Simulation summary

Within HSE06+D3, YMgCCl (space group P-3m1, no. 164) is found to have a formation energy of -1.1 eV per atom.
Within DFT-r2SCAN, Fe3Sn2Sb (space group P6/mmm) is found to have a formation energy of 0.1 eV per atom.
Within DFT-r2SCAN, Tl3BiAs2 (space group P3m1, no. 156) is found to have a formation energy of 0.1 eV per atom.
Within DFT-r2SCAN, LiN (space group Immm, no. 71) is found to have a formation energy of -0.3 eV per atom.
Within r²SCAN+rVV10, Cs2RbKI4 (space group Pmm2) is found to have a formation energy of -1.7 eV per atom.
Y2Mg4Cd2Te (space group I4/mmm, no. 139) was studied in DFT-r2SCAN, where its formation energy equals -0.4 eV per atom.
Zr2AlN MAX phase was studied in DFT-r2SCAN, where its formation energy equals -1.2 eV per atom.
Ca2PbCl6 (space group Pnnm, no. 58) was studied in DFT-PBEsol, where its formation energy equals -2.0 eV per atom.